## CaAg2P4O12 in P4/nbm, at 600 K
r²SCAN results
cubic force at classical thermal amplitudes (% of harmonic): 19
percentage contribution of four-phonon processes to the scattering of heat-carrying phonons: 22
percentage contribution of tunneling to thermal conductivity: 45

## BaO$_4$SiSr in P2$_1$2$_1$2$_1$, for T = 600 K
r²SCAN results
cubic force at classical thermal amplitudes (% of harmonic): 21
percentage contribution of four-phonon processes to the scattering of heat-carrying phonons: 14
percentage contribution of tunneling to thermal conductivity: 43

## barium aluminum silicate (BaAl$_2$Si$_2$O$_8$) in P2$_1$/c, for T = 600 K
r²SCAN results
cubic force at classical thermal amplitudes (% of harmonic): 19
percentage contribution of four-phonon processes to the scattering of heat-carrying phonons: 14
percentage contribution of tunneling to thermal conductivity: 34

## trigonal rubidium hexafluorogermanate, for T = 300 K
r²SCAN results
cubic force at classical thermal amplitudes (% of harmonic): 18
percentage contribution of four-phonon processes to the scattering of heat-carrying phonons: 32
percentage contribution of tunneling to thermal conductivity: 16

## Mn$_3$Nb$_6$O$_{11}$ in P$\bar{3}$m1, for T = 600 K
r²SCAN+U results
cubic force at classical thermal amplitudes (% of harmonic): 19
percentage contribution of four-phonon processes to the scattering of heat-carrying phonons: 7
percentage contribution of tunneling to thermal conductivity: 8

## CsGa$_3$S$_5$ in P2$_1$/c, for T = 300 K
r²SCAN+rVV10 results
cubic force at classical thermal amplitudes (% of harmonic): 19
percentage contribution of four-phonon processes to the scattering of heat-carrying phonons: 9
percentage contribution of tunneling to thermal conductivity: 15

## O$_3$RbU in Pm$\bar{3}$m, for T = 300 K
r²SCAN+U results
cubic force at classical thermal amplitudes (% of harmonic): 15
percentage contribution of four-phonon processes to the scattering of heat-carrying phonons: 9
percentage contribution of tunneling to thermal conductivity: 3

## pyrite-type PbO2 in Pa-3, at 600 K
r²SCAN results
cubic force at classical thermal amplitudes (% of harmonic): 24
percentage contribution of four-phonon processes to the scattering of heat-carrying phonons: 24
percentage contribution of tunneling to thermal conductivity: 22